Calculated properties

transition-state theory on HSE06-D3(BJ)//r²SCAN+rVV10 gives the reaction Sb(CH3)3(g) → Sb(CH3)2* + CH3* (dissociative adsorption; Sb(CH3)2 goes to the P atom and CH3 to the In atom) at two top atoms that face each other across a trough (bare In and bare P) on clean InP(110) surface (1.47 nm² cell) (remark: r2SCAN+rVV10 missed its lab check on barriers) a log10 of the rate constant of crossing the barrier in s⁻¹ (from the adsorbed state, 400 °C) of 3.8, a log10 of the rate constant of crossing the barrier in s⁻¹ (from the adsorbed state, 550 °C) of 5.4 and a log10 of the rate constant of crossing the barrier in s⁻¹ (from the adsorbed state, 700 °C) of 6.5.
r²SCAN+rVV10 predicts that yttrium-doped HfO2 in the polar Pca2_1 phase, Y on 12.5% of cation sites with compensating V_O on 3.12% of O sites ((111) film at 0% biaxial strain, one quasi-random Hf28Y4O62 cell) has a mean Bader charge of O of -1.38 e.
r²SCAN gives Sc on Zn's site at the intrinsic stacking fault on (111) in ZnS (F-43m, No. 216) (charge +1) a Bader charge of Sc (on the site nearest the fault plane) of 1.85 e, a distance from Sc to its nearest atom (on the site nearest the fault plane) of 2.441 Å, a Bader charge of Sc (far from the fault) of 1.85 e and a distance from Sc to its nearest atom (far from the fault) of 2.44 Å.
binary-encounter-Bethe (BEB) theory on G0W0 levels//ωB97X-D3(BJ) predicts that gaseous GaCl2(hmds) (name: (bis(trimethylsilyl)amido)dichlorogallium) (remark: not checked against measurements) has a total electron-impact ionization cross section at 10 eV of 0.0768 Å², a total electron-impact ionization cross section at 12 eV of 0.804 Å², a total electron-impact ionization cross section at 15 eV of 4.69 Å², a total electron-impact ionization cross section at 20 eV of 13.7 Å², a total electron-impact ionization cross section at 30 eV of 25.8 Å² and a total electron-impact ionization cross section at 50 eV of 35.1 Å².